Calculated properties

Crystal & Symmetry & System & Method & Remark & Result \\
\hline
porous carbon-doped oxide (SiCOH) with a methyl-to-silicon ratio of 2:3 (Si27C18O45H54 supercell) & - & reaction Si-CH3 + HCl → Si-Cl + CH4 of one molecule with one Si-CH3 bond, at one 1.84 Å bond picked for a low transition state, with the attacked Si bonded to O at 1.62, O at 1.62, O at 1.63 and C at 1.84 Å, and the leaving C to 3 H and 1 Si at angles of 111°, 111° and 112° to the bond & r2SCAN+rVV10 & this method missed its lab check on reaction energies; the glass is a bond-switching model & E_products − E_reactants (free molecule and empty glass as reactants, byproduct removed to the gas phase) -1.08 eV \\
non-crystalline In–Ga–Zn oxide with [In]:[Ga]:[Zn] = 1:3:6 & - & O atom (of those within 4 Å) whose 1s level changes most at an O vacancy holding one H (charge +1) & HSE06 ΔSCF on r2SCAN geometries & not checked against measurements; a learned potential made the glass; without the cell's charged background, about 0.2 eV higher per unit of positive charge; some sites include a lasting rearrangement of the glass & mean O 1s binding energy of 12 sites minus that of all O atoms in the defect-free film 0.18 eV; O 1s binding energy minus its mean over O atoms in the defect-free film, lowest of 12 sites -0.58 eV; XPS binding-energy shift of O 1s from the oxygen average in the defect-free film (highest value among 12 sites) 0.91 eV \\
non-crystalline In–Ga–Zn oxide with [In]:[Ga]:[Zn] = 1:1:2 & - & O atom (bonded to 2 In and 1 Zn; to 2 In, 1 Ga and 1 Zn without the defect; 3.82 Å from the defect) at interstitial H (charge -1; as H on metal; nearest metals Zn at 1.5 Å, In at 2.0 Å, In at 3.3 Å, Zn at 3.6 Å and In at 3.7 Å) & DFT (r2SCAN) & such values missed their lab check; a learned potential made the glass; usually not the lowest form at this charge; includes a lasting rearrangement of the glass & ¹⁷O quadrupolar coupling constant C_Q 3.69 MHz; EFG asymmetry parameter η 0.57 \\
cubic In2O3 & - & O monovacancy, charge +1, spin 1/2, about C1 symmetry, nucleus: O with 4 In at 2.15 to 2.28 Å, 2.15 Å from the atom with the most spin & r2SCAN on HSE06 geometries & probably depends on the cell's size & spin density integrated over the atom's Voronoi cell 0.045 electrons \\
H_i defect in amorphous In-Ga oxide, cation ratio In:Ga = 1:1 & - & charge +1, hydroxyl O bonded to In at 2.13 and 2.13 Å, next O at 1.79 Å from H & DFT (r2SCAN) & a learned potential made the glass; this method's wavenumbers just missed their lab check & harmonic O-H stretching frequency 3381 cm-1; O–H bond length 0.982 Å; QTAIM charge of H 0.63 e \\
a-InZnO (In:Zn = 1:1) & - & Zn atom (neighbours O at 1.95, 1.96, 2.05 and 2.18 Å; H at 1.83 Å; nearest metal Zn at 2.76 Å; 1.83 Å from the defect) at an O vacancy holding one H (charge -1; as H on metal; the missing O was bonded to 3 In and 1 Zn; nearest metals In at 1.7 Å, In at 2.3 Å, In at 2.5 Å, In at 2.5 Å and Zn at 3.5 Å) & DFT (r2SCAN) & not checked against measurements; a learned potential made the glass; it may ionize in a larger cell; metals trap two of the electrons, and in HSE06 such forms are almost never as stable as charge +1; without the cell's charged background, about 0.2 eV higher per unit of positive charge; with the core hole its sign may differ & initial-state Zn 1s core-level binding energy shift relative to the Zn average in the defect-free film 0.15 eV; initial-state Zn 1s core-level binding energy shift relative to the same atom in the defect-free structure 0.21 eV \\
gaseous Zr(SMe)4 & - & name: tetrakis(methanethiolato)zirconium & ωB97M-V//ωB97X-D3(BJ) & - & S 3p weight in the hole orbital created by vertical ionization 90 %; H 1s weight in the hole orbital created by vertical ionization 5 %; RMS radius of the orbital vacated by vertical ionization 2.4 Å \\
wurtzite BeO & P63mc & As on O's site, charge -1, no free-carrier scattering, 1e20 defects/cm³, 300 K, relaxation-time approximation & PBEsol (partly with r2SCAN force constants) + T-matrix and Boltzmann transport & the same calculation in r2SCAN missed its lab check on dopants that give free carriers; the defect's scattering is probably a little low; the change in the bonds probably reaches beyond the atoms calculated & frequency below which phonons carry 50% of the heat 9.2 THz; cutoff phonon mean free path for 50% accumulation of κ_lat 34 nm \\
interstitial H in amorphous In-Zn oxide (In:Zn = 1:3) & - & mean over 4 sites with 1 In + 2 Zn around the site & hybrid DFT (HSE06) & a learned potential made the glass; probably too shallow; leaves out levels buried in the valence band; some of its traps are shallow in r2SCAN, and may ionise in a larger cell & EKS(H, occupied) − EC at charge state -1 -1.59 eV \\
gas-phase dissociative ionization e⁻ + i-Si4H10 → SiH(SiH3)2⁺ + SiH3 + 2 e⁻ & - & - & CCSD(T)//ωB97X-D3(BJ) & not checked against measurements & thermodynamic threshold energy at 0 K 10.53 eV \\
clean Ru(0001) & - & Cl atom (bonded to 3 Ru of the surface; one of 3 alike) of the adsorbed product of the step MoCl3* → MoCl2* + Cl* (earlier: MoCl5 dissociates at its bond to Cl, then the fragment gives Cl to the face), adsorbed at an areal density of 0.99/nm² & RPBE ΔSCF on r2SCAN+rVV10 geometries & its lab check passed, but had no case like this; the product may have lower forms & binding energy Eb of the chlorine 2p3/2 level with respect to the Fermi energy after calibration to one experimental line 198.90 eV \\
amorphous In-Ga oxide (In:Ga = 2:1) & - & Ga atom (bonded to 4 O; 2.62 Å from the defect) at interstitial H (charge +1; as a hydroxyl; nearest metals In at 2.5 Å, In at 2.6 Å, Ga at 2.6 Å, In at 2.6 Å and In at 2.7 Å) & DFT (r2SCAN) & such values missed their lab check; a learned potential made the glass & ⁷¹Ga QCC (C_Q) 37.4 MHz; EFG asymmetry parameter η 0.26 \\